formula  space group  functional  formation enthalpy [eV/atom]
monoclinic Cd₃ZnS₃Se  Pm  r2SCAN meta-GGA  -0.83
cubic Sr₂AuAs  Fm3̄m  r2SCAN meta-GGA  -1.12
monoclinic NaLi₂N₉  C2/m  r2SCAN+D3(BJ)  -0.18
Ag2ZnIn  I-4m2  MACE-MPA-0 (machine-learned potential)  -0.01